With MACE-MPA-0 (machine-learned potential), we obtain for Cd4ZnO5 (space group R3m) a bulk modulus of 93 GPa.